Computed values

1. MnNi2 (space group I41/amd), (100) surface: r2SCAN workfunction 4.36 eV
2. Y3Ag(011) surface (space group Pnma): r2SCAN workfunction 3.21 eV
3. Nb6Sn5 (space group Immm), (100) surface: r2SCAN workfunction 3.99 eV
4. Ni2GaAs(100) surface (space group P2_1/c), spin-unpolarized: r2SCAN workfunction 4.93 eV
5. Y2Ir2Ge(010) surface (space group C2/c): r2SCAN workfunction 3.55 eV
6. Ti5CuSb3(10-10) surface (space group P6_3/mcm): r2SCAN workfunction 4.33 eV
7. MnFeGe2(100) surface (space group P2_1): r2SCAN workfunction 4.52 eV
8. Sc3Ag4Al4(110) surface (space group Immm): r2SCAN workfunction 3.91 eV
9. HfVSi(112) surface (space group P4/nmm): r2SCAN workfunction 3.97 eV
10. NdCo12B6 (space group R-3m), (10-10) surface: r2SCAN workfunction 4.78 eV
11. Zr2Si(211) surface (space group I4/mcm): r2SCAN workfunction 4.00 eV
12. ZnMoN2(10-10) surface (space group P6_3mc): r2SCAN workfunction 4.81 eV